SrV2PdS8 (space group P-3)
functional: PBEsol
average electron effective mass: 0.62 m_e

SnHf2SiO8 (space group Cmmm)
functional: TM
average electron effective mass: 0.40 m_e

ZrTiPt2Si2 (space group P-4m2)
functional: sX-LDA
remark: doubtful
average electron effective mass: 0.86 m_e

Ba2ScAuO6 (space group Fm-3m)
functional: HLE16
remark: doubtful
average electron effective mass: 0.42 m_e

YAl3Si2O10 (space group Pnn2)
functional: PBEsol
average electron effective mass: 0.44 m_e

ordered AlAs0.8Sb0.2 (space group I-4m2)
functional: AM05
average electron effective mass: 0.35 m_e

Rb2PoCl6 (space group Fm-3m)
functional: PBEsol
average electron effective mass: 0.56 m_e

Rb4SnGe3Sb2Bi2 (space group Cm)
functional: HSE06
remark: doubtful: the gap is so narrow that the bands may be inverted
average electron effective mass: 0.10 m_e